1. YIr2GaSi (P4/nmm), Sc substituting for Y, 1 in 8: HSE density of states N(E) averaged over approximately E$_{F}$ ± 0.4 eV 0.299 states/eV per atom
2. CuRh2Sn2 (Pmma): r²SCAN density of states N(E) averaged over approximately E$_{F}$ ± 0.4 eV 0.457 states/eV per atom
3. AlW$_{4}$ (I4/m, no. 87): GGA-PBEsol density of states N(E) averaged over approximately E$_{F}$ ± 0.4 eV 0.489 states/eV per atom
4. Hf4FePt (P4/mcc), Os substituting for Fe, 1 in 4: HSE density of states N(E) averaged over approximately E$_{F}$ ± 0.4 eV 0.668 states/eV per atom
5. Y$_{3}$Pt$_{2}$Ni (P2$_{1}$/m, no. 11), Ca dopant on an Y site (next to 1 Ni and 6 Pt), 1 of 12 replaced: BEEF-vdW density of states N(E) averaged over approximately E$_{F}$ ± 0.4 eV 0.644 states/eV per atom
6. NbTi$_{2}$Si$_{3}$C$_{6}$ (P3m1, no. 156): AM05 density of states N(E) averaged over approximately E$_{F}$ ± 0.4 eV 0.252 states/eV per atom
7. Ti$_{8}$ZnSb$_{2}$ (P$\bar{1}$, no. 2): GGA-PBEsol (remark: doubtful: it relaxed to a cell whose proportions differ from the given one's by over 8%) density of states N(E) averaged over approximately E$_{F}$ ± 0.4 eV 1.139 states/eV per atom
8. GeSiC$_{3}$ (Cm, no. 8), neutral Si antisite on the Ge site (4-fold site), periodic cell with 30 atoms: OFR2 density of states N(E) averaged over approximately E$_{F}$ ± 0.4 eV 0.120 states/eV per atom
9. Ba$_{3}$Ru$_{2}$O$_{7}$ (I4/mmm, no. 139), Cl dopant on an O site (site 2 of 3), 14.3% Cl-doped: rVV10 density of states N(E) averaged over approximately E$_{F}$ ± 0.4 eV 0.486 states/eV per atom, spin polarisation near the Fermi level -31.52 %, M$_{tot}$ per cell 3.221 μ_B, largest on-site spin moment 1.505 μ_B
10. ZrIrSn (P$\bar{6}$2c, no. 190): optB88-vdW density of states N(E) averaged over approximately E$_{F}$ ± 0.4 eV 0.383 states/eV per atom
11. Mg$_{2}$Rh$_{6}$C (Fm$\bar{3}$m, no. 225), B dopant on a C site, 1 of 4 replaced: AM05 density of states N(E) averaged over approximately E$_{F}$ ± 0.4 eV 0.796 states/eV per atom
12. Pt$_{7}$Cu (Fm$\bar{3}$m, no. 225), Na dopant on a Cu site, 1 of 4 replaced: HISS density of states N(E) averaged over approximately E$_{F}$ ± 0.4 eV 0.762 states/eV per atom
13. NbCuAl2 (P4/mmm), neutral Al vacancy, 32-atom cell: r²SCAN density of states N(E) averaged over approximately E$_{F}$ ± 0.4 eV 0.336 states/eV per atom
14. Pt$_{2}$Co$_{2}$SiGe (P4mm, no. 99): AM05 density of states N(E) averaged over approximately E$_{F}$ ± 0.4 eV 0.978 states/eV per atom, spin polarisation near the Fermi level -27.14 %, largest on-site spin moment 0.352 μ_B
15. Ti$_{4}$O$_{5}$ (I4/m, no. 87): LAK density of states N(E) averaged over approximately E$_{F}$ ± 0.4 eV 0.509 states/eV per atom
16. TiPt8 (I4/mmm), Au substituting for Pt (next to 11 Pt and 1 Ti), 6.25% Au: r2SCAN+SOC density of states N(E) averaged over approximately E$_{F}$ ± 0.4 eV 0.790 states/eV per atom
17. Sc$_{6}$SiAs$_{2}$Se$_{3}$ (C2/m, no. 12), neutral As-site vacancy, periodic cell with 36 atoms: r²SCAN density of states N(E) averaged over approximately E$_{F}$ ± 0.4 eV 0.375 states/eV per atom
18. TiRh7 (Fm-3m): TASK density of states N(E) averaged over approximately E$_{F}$ ± 0.4 eV 0.930 states/eV per atom
19. Pd$_{5}$SnSi (P4/mmm, no. 123), neutral Sn-site vacancy, periodic cell with 28 atoms: GGA-PBEsol density of states N(E) averaged over approximately E$_{F}$ ± 0.4 eV 0.425 states/eV per atom
20. SrPt$_{2}$Zn$_{4}$ (P4$_{2}$/mnm, no. 136): HSE density of states N(E) averaged over approximately E$_{F}$ ± 0.4 eV 0.234 states/eV per atom
21. AuAg$_{4}$CuSn$_{4}$ (Pm, no. 6), Pb dopant on a Sn site (next to 4 Ag, 1 Au, 2 Cu and 3 Sn), 25% Pb-doped: WC density of states N(E) averaged over approximately E$_{F}$ ± 0.4 eV 0.352 states/eV per atom
22. ZnNbF$_{6}$ (P312, no. 149), neutral Nb self-interstitial, periodic cell with 24 atoms: r²SCAN density of states N(E) averaged over approximately E$_{F}$ ± 0.4 eV 0.524 states/eV per atom
23. Sc$_{4}$ZrNi$_{2}$Bi (Fmmm, no. 69), Sb dopant on a Bi site, 1 of 4 replaced: r2SCAN+SOC density of states N(E) averaged over approximately E$_{F}$ ± 0.4 eV 0.948 states/eV per atom
24. Sc$_{3}$Te$_{4}$ (Cmmm, no. 65), Zr dopant on a Sc site (site 1 of 2), 1 of 12 replaced: HSE density of states N(E) averaged over approximately E$_{F}$ ± 0.4 eV 0.288 states/eV per atom
25. A15 V3Pd (Pm-3n): r²SCAN density of states N(E) averaged over approximately E$_{F}$ ± 0.4 eV 1.258 states/eV per atom
26. Cu$_{2}$AlTeSe$_{2}$ (Cmc2$_{1}$, no. 36): WC density of states N(E) averaged over approximately E$_{F}$ ± 0.4 eV 0.537 states/eV per atom
27. Mg$_{2}$Co$_{2}$Ge (P4/mbm, no. 127), In dopant on a Ge site, 12.5% In-doped: BEEF-vdW density of states N(E) averaged over approximately E$_{F}$ ± 0.4 eV 0.665 states/eV per atom, spin polarisation near the Fermi level 0.13 %, M$_{tot}$ per cell 4.737 μ_B, largest on-site spin moment 0.433 μ_B
28. Ir$_{3}$NiSi$_{2}$ (P$\bar{4}$m2, no. 115), neutral Ni-site vacancy, periodic cell with 24 atoms: AM05 density of states N(E) averaged over approximately E$_{F}$ ± 0.4 eV 0.702 states/eV per atom
29. MoVS$_{3}$Se (P1, no. 1): r2SCAN+D3(BJ) density of states N(E) averaged over approximately E$_{F}$ ± 0.4 eV 0.506 states/eV per atom
30. cerium disulfide (P4/nmm, no. 129), I dopant on a S site (8-fold site), 1 of 16 replaced: r²SCAN density of states N(E) averaged over approximately E$_{F}$ ± 0.4 eV 0.691 states/eV per atom, spin polarisation near the Fermi level 75.07 %, largest on-site spin moment 0.935 μ_B
31. MgSc$_{2}$In (Cmcm, no. 63), Zn dopant on an In site, 1 of 12 replaced: r²SCAN density of states N(E) averaged over approximately E$_{F}$ ± 0.4 eV 0.726 states/eV per atom
32. VNi2Si3 (P-4m2): GGA-PBEsol density of states N(E) averaged over approximately E$_{F}$ ± 0.4 eV 0.654 states/eV per atom